r2SCAN+D4 predicts that 1T-PtTe$_2$ has a total magnetic moment per atom of 0.00 Bohr magnetons per atom.